Q: What does DFT-r2SCAN give for Sr2HgO2Cl2 in C2/m (-0.5% biaxial strain in the (001) plane) (remark: without LO-TO splitting)?
A: The top zone-centre optical mode is 615 cm-1.

Q: What does PET-OMat-S (machine-learned potential) give for Ti4Pd3PtGe4 in P-43m?
A: The K_0 is 137 GPa.

Q: What does DFT (LDA) give for MgCd2Hg2Te5 in Imm2?
A: The formation energy per atom is -0.4 eV per atom.

Q: What does DFT-r2SCAN give for Mg4GaSn in P4/mmm?
A: The volume is 24 Å3/atom.

Q: What does DFT-PBEsol give for LaCuC2 in Cmcm?
A: The near-Fermi-level density of states (DOS, window half-width ≈ 0.2 eV) is 0.210 states/eV per atom.

Task: estimate the DFT-HSE06 result for NaBeAs in P-6m2.
Answer: calculated E_g 1.1 eV

Task: estimate the DFT-HSE06 result for Zr2VMo2 in R-3m.
Answer: near-Fermi-level density of states (DOS, window half-width ≈ 0.2 eV) 0.898 states/eV per atom

Q: What does DFT-HSE06 give for VFeF6 in R-3 (biaxial ε_∥ = +1%, (0001) plane)?
A: The largest on-site spin moment is 4.281 Bohr magnetons, the strain energy per atom is 0.276 meV per atom and the mean in-plane normal stress in the tension-positive convention is 0.397 GPa.

Task: estimate the DFT-HSE06 result for Ti3Ta3C2N4 in P3m1.
Answer: formation energy per atom -1.3 eV per atom

Task: estimate the optPBE-vdW result for KAlPH in P63mc (on the lattice of RbAlPH).
Answer: calculated E_g 2.5 eV

Task: estimate the DFT-PBEsol result for Y2SnN in R-3m.
Answer: volume 20 Å3/atom

Q: What does DFT (LDA) give for lithium hexafluoroniobate in Fm-3m?
A: The formation energy per atom is -3.4 eV per atom.

Q: What does AM05 give for MoNi in P4/nmm?
A: The near-Fermi-level density of states (DOS, window half-width ≈ 0.2 eV) is 1.208 states/eV per atom and the Fermi-surface average of v_F is 2.158 10⁵ m/s.

Q: What does PET-OMat-S (machine-learned potential) give for Cu2TlAlS4 in I-42m?
A: The lowest Γ-point phonon frequency excluding acoustic modes (imaginary reported as negative) is 61.16 cm-1.

Q: What does PET-OMat-S (machine-learned potential) give for PdGe2 in Pnnm?
A: The lowest Γ-point phonon frequency excluding acoustic modes (imaginary reported as negative) is 54.32 cm-1.

Task: estimate the MACE-MPA-0 (machine-learned potential) result for HfGeAs in P4/nmm.
Answer: isotropic shear modulus μ (Hill approximation) 58.63 GPa, isotropic Young's modulus in the Voigt–Reuss–Hill (VRH) scheme 151.3 GPa, elastic constant C11 209.3 GPa, elastic constant C12 79.01 GPa, elastic constant C13 72.20 GPa and elastic constant C33 217.2 GPa

Task: estimate the DFT-HSE06 result for YZr4O9 in P1 (pressure: 7.5 GPa).
Answer: near-Fermi-level density of states (DOS, window half-width ≈ 0.4 eV) 0.174 states/eV per atom

Task: estimate the N12 result for Tl2LiYI6 in Fm-3m (remark: doubtful).
Answer: harmonic mean of the directional hole effective masses 0.934 m0

Q: What does SevenNet-l3i5 (machine-learned potential) give for AuB in P-3m1?
A: The formation energy per atom is 0.4 eV per atom.

Task: estimate the DFT-r2SCAN result for Mg2CuAlSe4 in I-42m.
Answer: calculated E_g 1.9 eV

Task: estimate the TM result for NiO2F in C222_1 (remark: doubtful: it includes the strain energy of another functional's geometry).
Answer: formation energy per atom -0.8 eV per atom

Q: What does DFT-HSE06 give for WV3N4 in Cmm2?
A: The volume is 9 Å3/atom.

Q: What does DFT-PBEsol give for In4P3Sb in R3m?
A: The K_0 is 58 GPa.

Q: What does PET-MAD-S 1.6 (machine-learned potential) give for NbVAl6 in P4/mmm?
A: The lowest Γ-point phonon frequency excluding acoustic modes (imaginary reported as negative) is 151.8 cm-1.

Task: estimate the DFT-r2SCAN result for Ca2MgNP in P4/mmm.
Answer: volume 19 Å3/atom

Task: estimate the DFT-r2SCAN result for Rb2YScSe4 in P2/m (uniaxially strained by +1.2% along [001]) (remark: without LO-TO splitting).
Answer: top zone-centre optical mode 246 cm-1

Task: estimate the DFT-r2SCAN result for Al3P2As in P3m1 (+0.75% uniaxial strain along [1-100]).
Answer: lattice parameter a 3.937 angstrom, c 9.583 angstrom, calculated density 2.826 g cm⁻³, mean nearest-neighbour distance 2.383 angstrom, distance from aluminum to the closest atom in its first coordination shell 2.370 angstrom and largest Al–ligand distance in the first coordination shell 2.453 angstrom

Task: estimate the DFT-PBEsol result for CoAl2 in I4/mmm.
Answer: near-Fermi-level density of states (DOS, window half-width ≈ 0.2 eV) 0.503 states/eV per atom, Fermi-surface average of v_F 3.140 10⁵ m/s, isotropic shear modulus μ (Hill approximation) 72.10 GPa, isotropic Young's modulus in the Voigt–Reuss–Hill (VRH) scheme 186.7 GPa, elastic constant C11 187.8 GPa and elastic constant C12 155.3 GPa

Task: estimate the DFT-r2SCAN result for cubic perovskite BaMoO3 (uniaxially strained by -1% along [001]).
Answer: near-Fermi-level density of states (DOS, window half-width ≈ 0.2 eV) 0.380 states/eV per atom, strain energy per atom 0.690 meV per atom and uniaxial stress (tension positive) -2.130 GPa

Q: What does WC give for AgGa2Ge in P4/mmm?
A: The lowest Γ-point phonon frequency excluding acoustic modes (imaginary reported as negative) is -41.22 cm-1.

Q: What does vdW-DF-cx give for Zr3AuGa5 in P-62m?
A: The near-Fermi-level density of states (DOS, window half-width ≈ 0.2 eV) is 0.820 states/eV per atom.

Q: What does DFT-HSE06 give for V2MoRh in P4/mmm?
A: The lowest Γ-point phonon frequency excluding acoustic modes (imaginary reported as negative) is 123.5 cm-1.